DFT results

Compound, Symmetry, System, Theory, Mean κ_lat at T = 400 K obtained by solving the phonon Boltzmann equation with r2SCAN force constants [W m⁻¹ K⁻¹], 400 K lattice thermal conductivity (LTC) in the lowest-κ direction from r2SCAN Boltzmann transport calculations [W m⁻¹ K⁻¹], Anisotropy factor κ_lat(max)/κ_lat(min) at T = 400 K from the BTE with the r2SCAN meta-GGA, Mean phonon Γ/ω at 400 K (r2SCAN BTE) [%], off-diagonal share of the lattice thermal conductivity at 400 K from r2SCAN Boltzmann transport [%]
Sr4Si4C3, P21, temperature: 400, Boltzmann equation in r2SCAN, 0.62, 0.48, 1.84, 6.60, 46.25